Q: What does rev-vdW-DF2 give for the reaction Ti(CH3CH(CH3)O)* → TiO* + CH3CHCH3* on N/Ti-terminated TiN(100)?
A: The breaking C-O bond distance at the TS is 2.08 Å, the imaginary frequency of the transition state (magnitude, rigid slab) is 357 cm⁻¹, the Bader charge on the adsorbate in the transition state (net) is 0.05 e and the zero-point energy contribution to the forward activation barrier is -0.12 eV.